First-principles data

r2SCAN predicts that monoclinic PbTaF₇ (P2₁/m, monoclinic) has a root-mean-square displacement of Pb along one axis at 298 K of 0.119 angstrom, a root-mean-square displacement of Ta along one axis at 298 K of 0.092 angstrom and a root-mean-square displacement of F along one axis at 298 K of 0.145 angstrom.
r2SCAN gives monoclinic La₃Ni₄Ga₂ (C2/m, monoclinic) a root-mean-square displacement of La along one axis at 298 K of 0.111 angstrom, a root-mean-square displacement of Ni along one axis at 298 K of 0.112 angstrom and a root-mean-square displacement of Ga along one axis at 298 K of 0.102 angstrom.
r2SCAN+rVV10 predicts that monoclinic SrYScTe₄ (P2/m, monoclinic) has a root-mean-square displacement of Sr along one axis at 298 K of 0.111 angstrom, a root-mean-square displacement of Y along one axis at 298 K of 0.106 angstrom, a root-mean-square displacement of Sc along one axis at 298 K of 0.102 angstrom and a root-mean-square displacement of Te along one axis at 298 K of 0.103 angstrom.
r2SCAN+U predicts that delafossite CuFeO2 (R-3m) has a root-mean-square displacement of Cu along one axis at 298 K of 0.111 angstrom, a root-mean-square displacement of Fe along one axis at 298 K of 0.074 angstrom and a root-mean-square displacement of O along one axis at 298 K of 0.075 angstrom.
r2SCAN predicts that α-lithium orthoborate has a root-mean-square displacement of Li along one axis at 298 K of 0.106 angstrom, a root-mean-square displacement of B along one axis at 298 K of 0.077 angstrom and a root-mean-square displacement of O along one axis at 298 K of 0.088 angstrom.
r2SCAN predicts that Ba4ZrRu3O12 (R-3m) has a root-mean-square displacement of Ba along one axis at 298 K of 0.093 angstrom, a root-mean-square displacement of Zr along one axis at 298 K of 0.063 angstrom, a root-mean-square displacement of Ru along one axis at 298 K of 0.062 angstrom and a root-mean-square displacement of O along one axis at 298 K of 0.092 angstrom.
r2SCAN+U predicts that cubic Ni₃B₇O₁₃I boracite has a root-mean-square displacement of Ni along one axis at 298 K of 0.102 angstrom, a root-mean-square displacement of B along one axis at 298 K of 0.063 angstrom, a root-mean-square displacement of O along one axis at 298 K of 0.062 angstrom and a root-mean-square displacement of I along one axis at 298 K of 0.111 angstrom.
r2SCAN gives monoclinic Lu₁₅ScO₂₄ (C2, monoclinic) a root-mean-square displacement of Lu along one axis at 298 K of 0.060 angstrom, a root-mean-square displacement of Sc along one axis at 298 K of 0.063 angstrom and a root-mean-square displacement of O along one axis at 298 K of 0.072 angstrom.
r2SCAN gives monticellite (calcium magnesium orthosilicate) (Pnma, orthorhombic) a root-mean-square displacement of Ca along one axis at 298 K of 0.075 angstrom, a root-mean-square displacement of Mg along one axis at 298 K of 0.078 angstrom, a root-mean-square displacement of Si along one axis at 298 K of 0.065 angstrom and a root-mean-square displacement of O along one axis at 298 K of 0.078 angstrom.
r2SCAN predicts that monoclinic Ca₅N₂Se₂ (C2/m, monoclinic) has a root-mean-square displacement of Ca along one axis at 298 K of 0.107 angstrom, a root-mean-square displacement of N along one axis at 298 K of 0.099 angstrom and a root-mean-square displacement of Se along one axis at 298 K of 0.097 angstrom.
r2SCAN gives orthorhombic Mn₂Ir (Cmcm, orthorhombic) a root-mean-square displacement of Mn along one axis at 298 K of 0.067 angstrom and a root-mean-square displacement of Ir along one axis at 298 K of 0.061 angstrom.
r2SCAN+rVV10 gives trigonal Ba₃OS₂ (P-3m1, trigonal) a root-mean-square displacement of Ba along one axis at 298 K of 0.106 angstrom, a root-mean-square displacement of O along one axis at 298 K of 0.152 angstrom and a root-mean-square displacement of S along one axis at 298 K of 0.105 angstrom.
r2SCAN+U predicts that orthorhombic nickel sulfate (Pmn2₁, orthorhombic) has a root-mean-square displacement of Ni along one axis at 298 K of 0.076 angstrom, a root-mean-square displacement of S along one axis at 298 K of 0.065 angstrom and a root-mean-square displacement of O along one axis at 298 K of 0.085 angstrom.
r2SCAN predicts that hexagonal yttrium indium oxide (P6₃cm, hexagonal) has a root-mean-square displacement of Y along one axis at 298 K of 0.065 angstrom, a root-mean-square displacement of In along one axis at 298 K of 0.065 angstrom and a root-mean-square displacement of O along one axis at 298 K of 0.077 angstrom.
r2SCAN predicts that hexagonal Zr₅Ir₃ (P6₃/mcm, hexagonal) has a root-mean-square displacement of Zr along one axis at 298 K of 0.079 angstrom and a root-mean-square displacement of Ir along one axis at 298 K of 0.080 angstrom.
r2SCAN gives orthorhombic LaRhGe₂ (Cmcm, orthorhombic) a root-mean-square displacement of La along one axis at 298 K of 0.083 angstrom, a root-mean-square displacement of Rh along one axis at 298 K of 0.083 angstrom and a root-mean-square displacement of Ge along one axis at 298 K of 0.092 angstrom.
r2SCAN+rVV10 gives Rb3K2AuBi2 (R-3m) a root-mean-square displacement of Rb along one axis at 298 K of 0.193 angstrom, a root-mean-square displacement of K along one axis at 298 K of 0.182 angstrom, a root-mean-square displacement of Au along one axis at 298 K of 0.158 angstrom and a root-mean-square displacement of Bi along one axis at 298 K of 0.157 angstrom.
r2SCAN+rVV10 predicts that tetragonal ordered Mg₀.₅Cd₀.₅Te (I-42d, tetragonal) has a root-mean-square displacement of Mg along one axis at 298 K of 0.143 angstrom, a root-mean-square displacement of Cd along one axis at 298 K of 0.152 angstrom and a root-mean-square displacement of Te along one axis at 298 K of 0.131 angstrom.
r2SCAN+U predicts that cubic Cs₂CrF₆ (Fm-3m, cubic) has a root-mean-square displacement of Cs along one axis at 298 K of 0.165 angstrom, a root-mean-square displacement of Cr along one axis at 298 K of 0.146 angstrom and a root-mean-square displacement of F along one axis at 298 K of 0.180 angstrom.
r2SCAN predicts that Sr2ZnCoO2Se2 (P3m1) has a root-mean-square displacement of Sr along one axis at 298 K of 0.098 angstrom, a root-mean-square displacement of Zn along one axis at 298 K of 0.108 angstrom, a root-mean-square displacement of Co along one axis at 298 K of 0.097 angstrom, a root-mean-square displacement of O along one axis at 298 K of 0.100 angstrom and a root-mean-square displacement of Se along one axis at 298 K of 0.094 angstrom.
r2SCAN predicts that TiRuRhGa (F-43m) has a root-mean-square displacement of Ti along one axis at 298 K of 0.060 angstrom, a root-mean-square displacement of Ru along one axis at 298 K of 0.054 angstrom, a root-mean-square displacement of Rh along one axis at 298 K of 0.056 angstrom and a root-mean-square displacement of Ga along one axis at 298 K of 0.063 angstrom.
r2SCAN gives monoclinic Na₃BiMg₂O₆ (C2/m, monoclinic) a root-mean-square displacement of Na along one axis at 298 K of 0.094 angstrom, a root-mean-square displacement of Bi along one axis at 298 K of 0.056 angstrom, a root-mean-square displacement of Mg along one axis at 298 K of 0.073 angstrom and a root-mean-square displacement of O along one axis at 298 K of 0.075 angstrom.
r2SCAN predicts that tetragonal NdMnSbO (P4/nmm, tetragonal) has a root-mean-square displacement of Nd along one axis at 298 K of 0.082 angstrom, a root-mean-square displacement of Mn along one axis at 298 K of 0.101 angstrom, a root-mean-square displacement of Sb along one axis at 298 K of 0.095 angstrom and a root-mean-square displacement of O along one axis at 298 K of 0.085 angstrom.
r2SCAN predicts that rhombohedral Sr₃LaRhO₆ (R-3c, rhombohedral) has a root-mean-square displacement of Sr along one axis at 298 K of 0.079 angstrom, a root-mean-square displacement of La along one axis at 298 K of 0.071 angstrom, a root-mean-square displacement of Rh along one axis at 298 K of 0.059 angstrom and a root-mean-square displacement of O along one axis at 298 K of 0.086 angstrom.